First-principles data

adsorbate-free W(110), surface W atom (bonded to 10 W, and to Cl and Si of the adsorbate; 0.1 Å above the adsorbate-free surface's top heavy atom) beside intact adsorbed SiH2Cl2, surface coverage 0.88 nm⁻² / r²SCAN on r²SCAN+rVV10 geometries (remark: at best metastable, as a reacted form is lower) / ground-state partial charge on W from Bader analysis: 0.24 e / Bader charge on W in the core-hole state, including the charge of the hole: -0.36 e